First-principles data

Formula; Symmetry; Functional; Result
LaRh3P; I4mm; DFT-r2SCAN; "plasma frequency 3.27 eV; rms Fermi velocity 3.75 ×10⁵ m/s; resistivity times mean free path 18.0 ×10⁻¹⁶ Ω m²; lowest plasma frequency 3.06 eV; highest plasma frequency 3.66 eV; resistivity times mean free path along best axis 14.4 ×10⁻¹⁶ Ω m²"
Ba3Pd4Ag2; C2/m; DFT-r2SCAN; "plasma frequency 2.95 eV; rms Fermi velocity 4.39 ×10⁵ m/s; resistivity times mean free path 27.5 ×10⁻¹⁶ Ω m²; lowest plasma frequency 2.38 eV; highest plasma frequency 3.50 eV; resistivity times mean free path along best axis 20.5 ×10⁻¹⁶ Ω m²"
RhPt; R-3m; DFT-r2SCAN; "plasma frequency 7.85 eV; rms Fermi velocity 4.73 ×10⁵ m/s; resistivity times mean free path 4.15 ×10⁻¹⁶ Ω m²; lowest plasma frequency 6.87 eV; highest plasma frequency 8.30 eV; resistivity times mean free path along best axis 3.73 ×10⁻¹⁶ Ω m²"
Ba4Au3; C2/m; DFT-r2SCAN; "plasma frequency 2.33 eV; rms Fermi velocity 3.68 ×10⁵ m/s; resistivity times mean free path 35.1 ×10⁻¹⁶ Ω m²; lowest plasma frequency 1.91 eV; highest plasma frequency 2.65 eV; resistivity times mean free path along best axis 28.3 ×10⁻¹⁶ Ω m²"
NbNi2Ru; P4/mmm; DFT-r2SCAN; "plasma frequency 4.15 eV; rms Fermi velocity 3.58 ×10⁵ m/s; resistivity times mean free path 12.9 ×10⁻¹⁶ Ω m²; lowest plasma frequency 3.66 eV; highest plasma frequency 4.99 eV; resistivity times mean free path along best axis 8.38 ×10⁻¹⁶ Ω m²"
Y2Cu3Ga; Imm2; DFT-r2SCAN; "plasma frequency 4.53 eV; rms Fermi velocity 4.55 ×10⁵ m/s; resistivity times mean free path 11.6 ×10⁻¹⁶ Ω m²; lowest plasma frequency 4.13 eV; highest plasma frequency 4.74 eV; resistivity times mean free path along best axis 10.3 ×10⁻¹⁶ Ω m²"
BaCu3Si2; C2/m; DFT-r2SCAN; "plasma frequency 4.12 eV; rms Fermi velocity 5.27 ×10⁵ m/s; resistivity times mean free path 16.4 ×10⁻¹⁶ Ω m²; lowest plasma frequency 2.59 eV; highest plasma frequency 5.76 eV; resistivity times mean free path along best axis 8.90 ×10⁻¹⁶ Ω m²"
SrHfRh2; P4/mmm; DFT-r2SCAN; "plasma frequency 4.33 eV; rms Fermi velocity 6.42 ×10⁵ m/s; resistivity times mean free path 17.9 ×10⁻¹⁶ Ω m²; lowest plasma frequency 4.28 eV; highest plasma frequency 4.42 eV; resistivity times mean free path along best axis 16.0 ×10⁻¹⁶ Ω m²"
Mg3AgAu; Pm-3m; DFT-r2SCAN; "plasma frequency 6.73 eV; rms Fermi velocity 10.3 ×10⁵ m/s; resistivity times mean free path 11.6 ×10⁻¹⁶ Ω m²"
Zr6PdP2; P-62m; DFT-r2SCAN; "plasma frequency 3.23 eV; rms Fermi velocity 3.32 ×10⁵ m/s; resistivity times mean free path 16.3 ×10⁻¹⁶ Ω m²; lowest plasma frequency 2.48 eV; highest plasma frequency 4.36 eV; resistivity times mean free path along best axis 8.94 ×10⁻¹⁶ Ω m²"
CaMgAg4Ga2; R-3m; DFT-r2SCAN; "plasma frequency 6.27 eV; rms Fermi velocity 9.46 ×10⁵ m/s; resistivity times mean free path 12.4 ×10⁻¹⁶ Ω m²; lowest plasma frequency 5.35 eV; highest plasma frequency 6.68 eV; resistivity times mean free path along best axis 10.9 ×10⁻¹⁶ Ω m²"
Nb4Sn2CN; P-3m1; DFT-r2SCAN; "plasma frequency 5.25 eV; rms Fermi velocity 6.39 ×10⁵ m/s; resistivity times mean free path 12.3 ×10⁻¹⁶ Ω m²; lowest plasma frequency 3.92 eV; highest plasma frequency 5.80 eV; resistivity times mean free path along best axis 9.88 ×10⁻¹⁶ Ω m²"
SrPdCuZn; R3m; DFT-r2SCAN; "plasma frequency 5.44 eV; rms Fermi velocity 7.79 ×10⁵ m/s; resistivity times mean free path 13.9 ×10⁻¹⁶ Ω m²; lowest plasma frequency 3.07 eV; highest plasma frequency 6.29 eV; resistivity times mean free path along best axis 10.9 ×10⁻¹⁶ Ω m²"
ZrTiPd; I4mm; DFT-r2SCAN; "plasma frequency 4.14 eV; rms Fermi velocity 3.89 ×10⁵ m/s; resistivity times mean free path 12.4 ×10⁻¹⁶ Ω m²; lowest plasma frequency 3.79 eV; highest plasma frequency 4.31 eV; resistivity times mean free path along best axis 11.8 ×10⁻¹⁶ Ω m²"
Sc5Ni2Sn; I4/mcm; DFT-r2SCAN; "plasma frequency 2.05 eV; rms Fermi velocity 1.79 ×10⁵ m/s; resistivity times mean free path 22.7 ×10⁻¹⁶ Ω m²; lowest plasma frequency 1.86 eV; highest plasma frequency 2.38 eV; resistivity times mean free path along best axis 17.4 ×10⁻¹⁶ Ω m²"
Ba6Ga2O; P2_1/c; DFT-r2SCAN; "plasma frequency 1.60 eV; rms Fermi velocity 2.24 ×10⁵ m/s; resistivity times mean free path 45.6 ×10⁻¹⁶ Ω m²; lowest plasma frequency 1.45 eV; highest plasma frequency 1.82 eV; resistivity times mean free path along best axis 38.2 ×10⁻¹⁶ Ω m²"